Simulation summary

| compound | space group | method | result |
|---|---|---|---|
| SnPb3Ge4 | P3m1 | DFT-LDA | elastic constant C33 92.39 GPa; elastic constant C44 19.97 GPa; Poisson's ratio ν_H in the Hill approximation 0.294; speed of sound (longitudinal, polycrystalline) 3.255 km s⁻¹; isotropic aggregate V_S 1.758 km s⁻¹; Debye temperature (elastic) 191.0 K |
| Cl5Rb2STa | I4mm | rev-vdW-DF2 | elastic constant C33 23.81 GPa; elastic constant C44 10.71 GPa; Poisson's ratio ν_H in the Hill approximation 0.276; speed of sound (longitudinal, polycrystalline) 2.793 km s⁻¹; isotropic aggregate V_S 1.554 km s⁻¹; Debye temperature (elastic) 170.0 K |
| MgPb3S4 | R-3m | DFT (PBEsol) | elastic constant C33 99.28 GPa; elastic constant C44 46.30 GPa; Poisson's ratio ν_H in the Hill approximation 0.286; speed of sound (longitudinal, polycrystalline) 3.950 km s⁻¹; isotropic aggregate V_S 2.164 km s⁻¹; Debye temperature (elastic) 250.3 K |
| IrRhTi4 | P4/mmm | DFT (PBEsol) | elastic constant C33 264.2 GPa; elastic constant C44 115.3 GPa; orientationally averaged unscreened plasma frequency 3.901 eV; bare in-plane plasma frequency ω_p,ab 4.173 eV; free-carrier plasma energy in the c direction 3.291 eV; product of resistivity and electron mean free path, averaged over directions 15.10 10⁻¹⁶ Ω m² |